Simulation summary

| Formula | Space group | Theory | Result |
|---|---|---|---|
| CuSmS2 | P2_1/c | r2SCAN | mass per unit volume 5.97 g/cm³; energy relative to competing phases -31 meV/atom |
| Sb3O4Cl | P2/c | r2SCAN+rVV10 | mass per unit volume 5.42 g/cm³; energy relative to competing phases -5 meV/atom; crystal binding energy relative to isolated atoms 4.06 eV per atom |